Simulation summary

crystal, space group, functional, result, lab value
Cs2YF5, No. 123, r2SCAN, magnetic moment per atom 0.00 Bohr magnetons per atom, -
LaZnSbO, No. 129, "r2SCAN+rVV10 with independent particles and HSE06's gap, at long wavelengths", IPA birefringence Δn(0) in the static limit 0.169; long-wavelength refractive index (IPA) 3.20, -
NaSrTi2VSiO10, No. 5, r2SCAN, εs 30.3, -
Cs2PdCl4F, No. 139, PBEsol, phonon frequency ω of the strongest Raman-active mode with ω > 50 cm⁻¹ 418 cm-1; Raman efficiency of the most intense line above 50 cm⁻¹ 100249 10⁻⁹ per cm and steradian; Raman efficiency summed over all non-longitudinal modes above 50 cm⁻¹ 103190 10⁻⁹ per cm and steradian; integrated intensity of the strongest Raman peak relative to the total above 50 cm⁻¹ (LO modes excluded) 97 %; highest zone-centre vibrational wavenumber excluding the longitudinal-optical (LO) shift 520 cm-1, -
Th3In2, No. 127, r2SCAN, density 9.94 g/cm^3; crystal binding energy relative to isolated atoms 4.81 eV atom⁻¹, -
WTeO6, No. 149, r2SCAN, volume per atom 11.3 Å³ per atom, -
K4BeP2, R-3m, "an independent-particle absorption spectrum (r2SCAN+rVV10, shifted to HSE06's gap)", independent-particle electronic dielectric constant 4.49; polarization anisotropy of the absorption onset 0.11 eV; computed blueshift of the optical absorption onset from the electronic band gap 0.73 eV, -
Ag4Tl3, No. 166, r2SCAN, ΔEf 0.10 eV atom⁻¹, -
Rb2KAs, Fm-3m, r2SCAN+rVV10, computed electronic band gap 0.80 eV, -
Na2Ca2N, No. 164, PBEsol, bulk resistivity at room temperature 7.6 micro-ohm cm, -
niobium dioxyfluoride (NbO2F), No. 28, r2SCAN+rVV10, density 4.00 g/cm^3; crystal binding energy relative to isolated atoms 6.42 eV atom⁻¹, NbO2F (Pm-3m): density 4 g/cm³
KMgPO4, Pna21, "r2SCAN, of the electrons alone, at long wavelengths", n_max − n_min 0.017; refractive index n 1.523, -
AcPaPt2P2, P-3m1, r2SCAN, "RMS Fermi velocity vF,rms 2.58 10⁵ m/s", -
LiPHF5, No. 2, r2SCAN, magnetic moment per atom 0.00 Bohr magnetons per atom, -
Bi3SbBrCl3, No. 12, r2SCAN+rVV10, highest hole effective mass in any crystal direction 13.82 m_e; separation ΔE between the top valence band and the next lower band at the hole band edge 0.13 eV; smallest splitting between the lowest and next conduction bands near the conduction band minimum 0.05 eV; smallest separation ΔE_min to the next band for near-edge hole states 0.10 eV; larger of the average electron and hole effective masses 0.72 m_e; electron–hole directional contrast 10.3, -
LiBa2Bi2Sb, No. 107, r2SCAN+rVV10, density 6.79 g/cm^3; energy relative to competing phases 85 meV atom⁻¹; crystal binding energy relative to isolated atoms 3.23 eV atom⁻¹; electronic DOS g(EF) 0.47 per eV per atom, -